Calculated properties

AlCoTi (#194); DFT-PBEsol; atomic volume: 13.3 Å³/atom
RbTlI2 (R3m), (11-20) surface, 12.3 Å film; DFT-HSE06; surface energy γ: 0.13 J/m²
Bi₂Sr₄Rb₂O₉F (#8), dopants far apart; DFT-HSE06 (remark: doubtful); theoretical largest spacing between adjacent energy levels near the Fermi level: 1.445 eV
Ni₃Co₃La₃As₅P (#67), pair in the close arrangement; DFT-HSE06 (remark: doubtful: it includes the strain energy of another functional's geometry); pair binding energy (negative = bound): -0.073 eV